| formula | space group | system | functional | remark | result |
|---|---|---|---|---|---|
| 4-layer GaS in the AbbA-BccB-AbbA-BaaB stacking order | - | sites lettered from the bottom, anions in capitals | HSE06 on r2SCAN+rVV10 geometries | not checked against measurements | valence-band maximum (VBM) at Γ vs. vacuum above the slab -6.269 eV; fraction of the VBM probability density in layer 1 from the bottom 14 %; fraction of the VBM probability density in layer 2 from the bottom 38 %; fraction of the VBM probability density in layer 3 from the bottom 36 %; fraction of the VBM probability density in layer 4 from the bottom 12 %; M-valley conduction band edge Ec relative to the vacuum level on the upper side -3.714 eV |
| a-HfO₂ on a-In₃GaZn₂O₈ | - | O vacancy (charge 0; 4.0 Å into the amorphous In3GaZn2O8 from the interface; nearest its centre are O at 1.5 Å, In at 2.0 Å and Zn at 2.1 Å) in a stack | PBEsol on HSE06 geometries | atoms' shifts narrowly missed their lab check; one small model of the interface; includes a wider rearrangement of the stack; atoms move off their sites; the defect has rebonded away from its first site | change in initial-state O 1s binding energy caused by the defect at one atom 1.5 Å from its centre 0.83 eV; change in initial-state In 3d binding energy caused by the defect at one atom 2.0 Å from its centre 0.00 eV; change in initial-state Zn 2p binding energy caused by the defect at one atom 2.1 Å from its centre 0.70 eV; defect-induced initial-state In 3d binding-energy shift for one atom 2.1 Å from the defect center (lower-valued of 2 site types at that distance) 0.06 eV; initial-state In 3d core-electron binding energy shift (ΔCEBE) induced by the defect on one atom lying 2.1 Å from its centre, the higher in value of 2 classes at that radius 0.16 eV; change in initial-state O 1s binding energy caused by the defect at one atom 2.8 Å from its centre 0.09 eV |
| wurtzite ZnO | P6₃mc, No. 186 | Al dopant on a Zn site, charge +1, C3v symmetry | RPBE at r2SCAN's lattice | - | mean Al–O distance (defect Al to 4 O neighbours) 1.791 Å |
| a-In–Ga–Zn–O with cation ratio In:Ga:Zn = 2:3:1 | - | In atom (bonded to 5 O; 3.84 Å from the defect) at interstitial H (charge -1; as H on metal; nearest metals Ga at 1.5 Å, Ga at 2.4 Å, Ga at 2.8 Å, Ga at 3.1 Å and Ga at 3.3 Å) | HSE06 on r2SCAN geometries | such values missed their lab check, which had only other elements; a learned potential made the glass; usually not the lowest form at this charge; includes a lasting rearrangement of the glass | ¹¹⁵In quadrupole coupling C_Q (eQV_zz/h) 248 MHz |
| V_As near the interface of coherently strained Al₀.₂₅Ga₀.₇₅As on GaAs(001) | - | 5.0 Å into the Al0.25Ga0.75As from interface 1, at a site bonded to 1 Al + 3 Ga, Fermi level at the VBM of GaAs, against grey As | HSE06 | one site in one model; the defect moves or rebonds away from this site; not converged with the cell's size; not checked against measurements | formation energy (q = -3) 6.59 eV |
| Ag at the grain boundary of a Σ3 (112)[11̄0] symmetric tilt bicrystal of fcc Ir | - | substituting for Ir, 1.38 solute atoms per nm² | r2SCAN | - | nearest-neighbour Ag–Ir spacing (minimum) 2.70 Å; net Bader charge of the Ag solute atom 0.21 e; change in grain boundary normal expansion with respect to the clean boundary 0.02 Å |
| defect complex of C_O and H near the interface of amorphous HfO₂ on amorphous InGa₃Zn₂O₈ | - | 1.9 Å into the amorphous InGa3Zn2O8 from interface 1 | HSE06 | one site in one model; a metastable level; the glass itself may hold the carrier; the passivant doesn't stay bonded at the defect; includes a wider rearrangement of the stack; a lower state of another sort isn't counted; its depth differs with its charge; this method missed its lab check | (+4/+3) charge transition level above the VBM of amorphous InGa₃Zn₂O₈ 2.05 eV |
| SH/H-terminated Ge(100)-(2×1), one SH and one H per dimer, with the SH groups all on one side of the row | - | etch step (*Ge)2(*GeH)Ge(SH) + H2O(g) → (*Ge)2(*GeH)Ge(OH) + H2S(g) (H2O replacing SH), at a site where one Ge atom starts bonded to S at 2.26, Ge at 2.45, Ge at 2.46, Ge at 2.50 Å, 1.28 nm² cell | transition-state theory on ωB97M-V//r2SCAN+rVV10 | r2SCAN+rVV10 missed its lab check on barriers | log10 of the rate per vacant site in s⁻¹ for barrier crossing from the gas phase, 1 Torr and 25 °C -13.8; log10 of the rate per vacant site in s⁻¹ for barrier crossing from the gas phase, 1 Torr and 250 °C -7.1; log10 of the rate per vacant site in s⁻¹ for barrier crossing from the gas phase, 1 Torr and 600 °C -3.4; log10 of the rate coefficient in s⁻¹ for crossing the activation barrier from the adsorbed state, 25 °C -9.8; log10 of the rate coefficient in s⁻¹ for crossing the activation barrier from the adsorbed state, 250 °C -0.6; log10 of the rate coefficient in s⁻¹ for crossing the activation barrier from the adsorbed state, 600 °C 4.2 |
| TS3, Si-N scission of Si(CH₃)₂(NH₂)-NHSiH₃ (SiCN cluster) by HF₂⁻ + NH₄⁺, aqueous | - | 3 further explicit waters, etchant at 1 mol/L, its parts already together, associative path; at this point: Si-N breaks | B3LYP-D4/C-PCM | - | length of the Si–N bond to the leaving group 2.573 Å; magnitude of the imaginary wavenumber 46 cm⁻¹ |
| amorphous In-Ga-Zn oxide (In:Ga:Zn = 1:1:2) | - | In atom (bonded to 6 O; 3.97 Å from the defect) at an O vacancy with one H 2.4 Å away (charge -1; as H on metal; the missing O was bonded to 1 In, 1 Ga and 2 Zn; the metals nearest to the vacant site are Zn at 1.5 Å, Zn at 1.6 Å, In at 2.0 Å, Ga at 3.0 Å and Ga at 3.6 Å) | r2SCAN | not checked against measurements; a learned potential made the glass; it may ionize in a larger cell; metals trap two of the electrons, and in HSE06 such forms are almost never as stable as charge +1; includes a lasting rearrangement of the glass; without the cell's charged background, about 0.2 eV higher per unit of positive charge; with the core hole its sign may differ | initial-state In 1s binding energy relative to the average for indium in the defect-free film 0.08 eV; initial-state In 1s core-level binding energy shift relative to the same atom in the defect-free structure 0.11 eV |
| lone Ge ad-atom directly on TiC(100), with no layer in between | - | - | r2SCAN+rVV10 | - | adatom–C bond length (shortest) at the most stable site 1.89 Å; adatom height at the lowest-energy site, relative to the outermost atom of the clean surface 1.90 Å; Bader charge in the most favourable adsorption site 0.30 e; magnitude of the Hirshfeld atomic spin population N↑ − N↓ of the adatom at the minimum-energy site 0.00 Bohr magnetons |
| SiH₂I₂* dissociation into SiH₂I* and I* on Si-terminated Mo₃Si(110) with 14.8 preadsorbed F atoms per nm² | - | 1.35 nm² cell | harmonic transition-state theory on RPBE//rev-vdW-DF2 | the layer has a lower arrangement that the search missed; the surface itself rearranges; counts from the reactant's rearranged layer; the top may be too high, as its layer is in a higher form than the reactant's; may include a further rebuilding of the surface; only an estimate, as no saddle converged | log10 of the reactive uptake coefficient at 300 °C, excluding site blocking by the layer -41.2 |
| bixbyite In₂O₃ | - | complex formed by the F interstitial and a Hf dopant on an In site, charge 0, on the In site with 6 O at 2.13 to 2.23 Å | r2SCAN | such values missed their lab check, which had only other elements | initial-state EB(defective) − EB(pristine) for In 3d, averaged over 2 atoms 2.9 Å from the defect center 0.04 eV; In 3d initial-state CLS (binding-energy scale, perfect-crystal reference) of one atom at a distance of 3.1 Å from the defect centre 0.14 eV; In 3d initial-state CLS (binding-energy scale, perfect-crystal reference) of one atom at a distance of 3.9 Å from the defect centre -0.19 eV; In 3d initial-state CLS (binding-energy scale, perfect-crystal reference) of one atom at a distance of 4.2 Å from the defect centre 0.17 eV; In 3d initial-state CLS (binding-energy scale, perfect-crystal reference) of one atom at a distance of 5.3 Å from the defect centre -0.20 eV |
| tausonite (SrTiO₃) | - | Ba dopant on a Sr site | DD-RSH-CAM | a further charge may be stable | stable dopant charge state q (the only one) 0.00 e |
| hydroxylated anatase TiO₂(001) with 4.7 × 10¹⁴ terminal OH cm⁻² and 4.7 × 10¹⁴ adsorbed HF cm⁻² | - | 1.28 nm² cell | rev-vdW-DF2//r2SCAN+rVV10 | a rebuilt layer, which a real surface needn't reach | shift of the vacuum level from the unmodified surface, relative to the potential deep in the slab -0.75 eV |
| amorphous gallium-zinc oxide (2:1 Ga:Zn) | - | Ga atom (neighbours O at 1.81, 1.82, 1.84 and 1.86 Å; nearest metal Ga at 3.12 Å), defect-free, quenched sample 8 | HSE06 ΔSCF on r2SCAN geometries | not checked against measurements; a learned potential made the glass | Ga 2p XPS binding energy shift vs. the mean over Ga atoms in the defect-free film 0.02 eV |